PBE gives SiSn [Imm2] an average volume per atom of 29.4 A^3/atom.

PET-MAD-S 1.6 (machine-learned potential) gives HfZrS2Te2 [Pm] (remark: doubtful: it includes the strain energy of another functional's geometry) a heat of formation of -1.41 eV atom⁻¹.

PBEsol predicts that trigonal Zn3CdS2Se2 [P3m1] has a calculated widest band gap in the vicinity of the Fermi level of 0.730 eV and a calculated electronic gap between occupied and empty levels of 0.730 eV.

PET-OMat-S (machine-learned potential) gives the (110) facet of orthorhombic NiCoFe2 [Pmmm] (d_slab = 4.1 Å) a specific surface energy of 2.05 J/m^2.

WC gives the (11-20) facet of hexagonal AuPt [P-6m2] (d_slab = 9.7 Å) (remark: doubtful: it includes the strain energy of another functional's geometry) a specific surface energy of 1.74 J/m^2.

PBE gives the (001) surface of Ni [Fm-3m] (10.5 Å film) a mean nearest-neighbour distance of 2.457 Å, a geometric slab thickness excluding atomic radii of 8.694 Å and a smallest interatomic separation of 2.441 Å.

r2SCAN predicts that Sn substituting for Al in D019 YAl3 [P63/mmc] (1 in 18) has a mean density of states in a window of roughly ±0.4 eV centred on E_F of 0.273 states/eV per atom.

BLYP predicts that a P substitutional on O (P_O) in β-TaNO [P21/c] (site fraction 1/8) has a total spin magnetic moment of the cell of 1 Bohr magnetons and a max. atomic spin moment m_s of 0.467 Bohr magnetons.